1. Hf8Au2SiGeC4 in Imm2: LDA density of states within about 0.4 eV of the Fermi energy 0.451 states/eV per atom